Calculated properties

GeSnSe4, sheet, on the lattice of ZrSnSe4 / DFT-PBEsol / average nearest-neighbor distance: 2.620 Å / thickness d from the bottommost to the topmost atom: 3.065 Å / mean distance d$_{avg}$ of the 6 nearest atoms from the Ge site: 2.603 Å
TiC (titanium carbide) [P6$_{3}$/mmc] / DFT-PBE / density of states at the Fermi level: 0.253 states/eV per atom